Computed values

1. V$_{5}$B$_{2}$C in I4/mcm, Ti-on-vanadium substitution (8-fold site), 10% Ti doping: rMS-RPBEl average DOS within approximately ±0.4 eV of the Fermi level 0.532 states/eV per atom
2. YPdCd in P-62m: DFT (PBEsol) heat of formation -0.71 eV atom⁻¹
3. Y$_{4}$GaTeSe$_{2}$ in P2/m: DFT-LDA average DOS within approximately ±0.4 eV of the Fermi level 0.392 states/eV per atom
4. TiAgAuGa in P4/nmm: TM average DOS within approximately ±0.4 eV of the Fermi level 0.614 states/eV per atom, spin polarisation near the Fermi level 5.81 %, maximum spin magnetic moment on a single atom 0.721 μ_B